DFT results

Task: estimate the hybrid DFT (HSE06) result for a vacancy on the C sublattice paired with a P dopant on a Si site (V_C–P_Si) in 4H-silicon carbide (space group P63mc) (4H polytype, charge 0, spin 1/2, on the quasi-cubic site of C and the quasi-cubic site of Si, about Cs symmetry, nucleus: Si with 3 C at 1.89 Å, with the most spin).
Answer: Voronoi spin population of the atom 0.393 electrons, l = 0 projected spin population in the atom's PAW sphere 0.050 electrons, integrated p spin density inside the atomic PAW sphere 0.149 electrons and N_d↑ − N_d↓ in the atom's PAW sphere 0.001 electrons

Task: estimate the DD-PBE0 on HSE06 geometries result for the C interstitial paired with substitutional Au (C_i–Au_Si) in diamond cubic silicon (space group Fd-3m) (charge 0, spin 3/2, about Cs symmetry, nucleus: Si with 1 C at 1.83 Å, 3 Si at 2.32 to 2.50 Å and 1 Au at 2.48 Å, 1.83 Å from the atom with the most spin) (remark: a state with opposed spins is lower; the ground state is unsure).
Answer: Voronoi spin population of the atom 0.146 electrons

Q: What does PBEsol on HSE06 geometries give for a Pt dopant on a Si site (Pt_Si) in α-quartz silica (space group P3221) (charge +1, spin 1/2, about C2 symmetry, nucleus: Pt with 4 O at 1.83 to 1.89 Å, part of the defect and with the most spin) (remark: the ground state is unsure)?
A: The Voronoi spin population of the atom is 0.407 electrons.

Task: estimate the DD-PBE0 on HSE06 geometries result for a Ru dopant on a Hf site (Ru_Hf) in monoclinic hafnia (charge 0, spin 1, about C1 symmetry, nucleus: Ru with 6 O at 1.92 to 2.19 Å, part of the defect and with the most spin).
Answer: Voronoi spin population of the atom 1.573 electrons